DFT results

[GGA-PBEsol] rhombohedral Cu2IrLa4Si3HCl (space group R3m): mean atomic volume = 20.0 Å^3/atom
[r²SCAN+rVV10] orthorhombic TaAgK2Te2Se2 (space group Fdd2): mean atomic volume = 33.8 Å^3/atom